Simulation summary

crystal & symmetry & functional & volume per atom [Å³ per atom] \\
\hline
hexagonal Ce$_{5}$Si$_{4}$ & #191 & r²SCAN & 25 \\